KTlO (C2/m)
functional: DFT-r2SCAN
calculated volumetric deformation potential of the energy gap: 0.15 eV
calculated rate of change of the minimum vertical gap with the natural logarithm of volume: -1.52 eV